1. BeZnGe2As4 [I-42m], at 300 K: r²SCAN cubic forces at classical thermal displacements percent of harmonic 16, four phonon percent of heat carrying phonons scattering 8, tunnelling percent of conductivity 0.00
2. tetradymite (Bi2Te2S), absolute temperature 300 K: r²SCAN+rVV10 median speed (heat carriers along the best direction) 1.1 km/s, median lifetime (heat carriers along the best direction) 21 ps
3. KLi4Pd3F12 [Im-3]: r²SCAN mean on site force constant (K) 60 N/m, mean on site force constant (Li) 44 N/m, mean on site force constant (Pd) 399 N/m, mean on site force constant (F) 116 N/m
4. ordered Sb2Se2.625S0.375 [P-1]: r²SCAN + spin-orbit coupling (remark: The undoped crystal's own electrons and holes change the coefficient by 10 μV/K or more up to 10¹⁸ per cm³ at 900 K, and the second set's often at heavier doping and lower temperature too. Those values hang on the gap, and on giving electrons and holes the same relaxation time. r2SCAN usually makes a gap too narrow) undoped Seebeck coefficient (600 K) -542 μV/K, undoped Seebeck coefficient (900 K) -412 μV/K
5. CaPtSi3 [I4mm]: PBEsol + spin-orbit coupling phonon-limited resistivity at 300 K 24.0 μΩ cm
6. CsSc5S8 [C2/m], at 600 K: r²SCAN median speed (heat carriers along the best direction) 1.9 km/s, median lifetime (heat carriers along the best direction) 1.5 ps
7. Sr2Te3O8 [C2/c]: r²SCAN highest phonon frequency 789 cm-1, highest longitudinal phonon frequency at gamma 789 cm-1, mean phonon frequency 308 cm-1, Debye temperature of the mean phonon frequency 592 K, widest phonon gap 65 cm-1, zero point energy 57.4 meV/atom
8. Ta8W [I4/mmm]: r²SCAN rms displacement along one axis at 0 K (Ta) 0.029 Å, rms displacement along one axis at 0 K (W) 0.027 Å